Computed values

Q: What does rev-vdW-DF2 give for AlCl on Al/Ir-terminated IrAl(110)?
A: The adsorption-induced change in zero-point energy is 0.05 eV, the net Bader charge of the adsorbate is 1.12 e, the change in work function due to adsorption of one adsorbate per 1.02 nm² is 0.25 eV and the highest harmonic wavenumber of the adsorbate is 575 1/cm.

Q: What does r2SCAN meta-GGA give for interstitial Si in wurtzite GaN (space group P63mc)?
A: The d_NN(Si–N) at q = +4 is 1.71 Å, the d_NN(Si–N) at q = +2 is 1.79 Å and the d_NN(Si–N) at q = 0 is 1.65 Å.

Q: What does rev-vdW-DF2 give for the elementary step CH2CH* → CH2* + CH* on RhAl(110) with mixed Al/Rh termination (remark: this method missed its lab check; the saddle has no imaginary mode on a rigid slab)?
A: The energy barrier for the surface reaction from the adsorbed initial state is 1.59 eV.

Q: What does CCSD(T)//ωB97X-D3(BJ) give for the gas-phase dissociative electron attachment e⁻ + SiCl(NHMe) → Si(NHMe) + Cl⁻ (remark: not checked against measurements)?
A: The thermochemical onset at 0 K is 0.95 eV.

Task: estimate the ωB97M-V//ωB97X-D3(BJ) result for gaseous ZnEt(CF3) (name: ethyl(trifluoromethyl)zinc).
Answer: vertical ionization energy 9.93 eV

Q: What does r2SCAN ΔSCF on r2SCAN+rVV10 geometries give for a Ru atom (in O3Ru; bonded to 3 O, and to 2 Si of the surface) of reacted RuO4 (split into O2Ru (on Si) and 2 × O (on Si)) on hydrogen-passivated Si(100)-2×1 surface with a single H on every dimer atom (adsorbate coverage of 0.85 per nm²) (remark: not checked against measurements; other products may be lower; less sure for a transition metal in a compound)?
A: The Ru 3d5/2 initial-state shift vs. Ru bound to 4 O in RuO4(g) is -7.88 eV.

Q: What does rev-vdW-DF2 give for SiClCH3* decomposition to CH3* + SiCl* on an Si-terminated IrSi(011) slab with axes labelled so that b < a < c?
A: The TS C···Si distance (bond cleavage) is 2.21 Å, the absolute value of the transition-state imaginary frequency, frozen slab is 227 1/cm, the Bader charge on the adsorbate in the transition state (net) is 0.41 e and the ΔZPE‡ (forward) is -0.05 eV.

Task: estimate the scalar-relativistic r2SCAN result for the isolated neutral B–Co diatomic system (lowest-lying electronic state obtained).
Answer: energy gap between the two lowest electronic configurations found at 0.1 Å 0.53 eV, energy gap between the two lowest electronic configurations found at 0.125 Å 0.55 eV, energy gap between the two lowest electronic configurations found at 0.15 Å 0.47 eV, energy gap between the two lowest electronic configurations found at 0.2 Å 0.17 eV, energy gap between the two lowest electronic configurations found at 0.25 Å 0.05 eV and energy gap between the two lowest electronic configurations found at 0.3 Å 0.09 eV

Q: What does RPBE//r2SCAN+rVV10 give for monolayer MoS2, after adsorbing 8.6 H per nm² (1.40 nm² cell) (remark: a rebuilt layer, which a real surface needn't reach)?
A: The vacuum level offset between the modified and unmodified surfaces (modified minus unmodified), referenced to the bulk-like region of the slab is -0.36 eV.

Task: estimate the DD-r2SCAN result for the H(i)–F(O) pair in monoclinic hafnia (oxygen site having 4 hafnium neighbours, mean distance 2.20 Å, excess of spin-up over spin-down worth 1 μB at charge -1 and 0 μB at charge -2, charge -1 relaxed to a metastable form) (remark: it has rearranged away from the named sites; one charge is never the lowest (negative U); such values missed their lab check).
Answer: E(q = -1, R_eq of q = -2) − E(q = -1, R_eq of q = -1) 1.00 eV, electron–phonon coupling strength (Huang–Rhys factor) in charge state -1, from the geometry of charge state -2 31, energy of the effective phonon mode at charge -1, 1D configuration coordinate for the -1/-2 transition 26 meV, E(q = -2, R_eq of q = -1) − E(q = -2, R_eq of q = -2) 0.89 eV, electron–phonon coupling strength (Huang–Rhys factor) in charge state -2, from the geometry of charge state -1 26 and energy of the effective phonon mode at charge -2, 1D configuration coordinate for the -1/-2 transition 27 meV

Q: What does B2GP-PLYP-D3(BJ)//ωB97X-D3(BJ) give for the gas-phase dissociative electron attachment e⁻ + WHF5 → WF5⁻ + H (remark: not checked against measurements)?
A: The thermochemical onset at 0 K is -0.33 eV.

Task: estimate the ωB97M-V/C-PCM//B3LYP-D4 result for the aqueous cleavage of the Si-N bond of Si(NHSiH3)3-NH2 (a cluster model of silicon nitride) by H3PO4 (3 further explicit waters, etchant at 1 mol/L, associative path) (remark: this method missed its lab check; the change with temperature is unreliable; ωB97M-V's Si-N barriers are far below those from measured etch rates).
Answer: log₁₀(k_TST/s⁻¹) per bond (80 °C, [etchant] = 1 M) 6.4 and log₁₀(k_TST/s⁻¹) per bond (160 °C, [etchant] = 1 M) 5.7

Task: estimate the r2SCAN+rVV10 result for pseudomorphic Hf on bare TaC(100) (1 monolayer).
Answer: work function (WF) 4.07 eV, shortest bond from the contact layer to a substrate C atom 2.19 Å, first-layer Bader charge per atom 0.52 e, unsigned Hirshfeld spin moment per atom in the outermost layer 0.74 μB and surface-layer d-band centre with respect to the Fermi level 1.67 eV

Task: estimate the harmonic transition-state theory on optB88-vdW//rev-vdW-DF2 result for the reaction TiI2* → TiI* + I* on Al-terminated Al3Ti(110) (remark: the same calculation in rev-vdW-DF2 missed its lab check on barriers; the program warned about an electronic state).
Answer: log10 of the forward rate constant in s⁻¹ at 200 °C 5.3, log10 of the forward rate constant in s⁻¹ at 300 °C 6.5, log10 of the forward rate constant in s⁻¹ at 400 °C 7.3 and 300 °C reverse rate constant per site at unit coverages, log10(k/s⁻¹) 11.4

Q: What does scalar-relativistic r2SCAN give for the isolated neutral N–P diatomic system (state: lowest found, energy reference: free atoms) (remark: not checked against measurements)?
A: The pair potential V(r) at r = 0.8 Å is 67.98 eV, the pair potential V(r) at r = 0.9 Å is 36.41 eV, the pair potential V(r) at r = 1 Å is 16.81 eV, the pair potential V(r) at r = 1.1 Å is 5.318 eV, the pair potential V(r) at r = 1.2 Å is -1.078 eV and the pair potential V(r) at r = 1.3 Å is -4.354 eV.

Q: What does HSE06 hybrid DFT give for Ir(i) in 4H-silicon carbide (net magnetization 1 μB (q = +2), 0 μB (q = +1), metastable geometry for q = +1) (remark: one charge is never the lowest (negative U))?
A: The ε(2+/1+) − E_v is 1.59 eV and the E_c − ε(2+/1+) is 1.55 eV.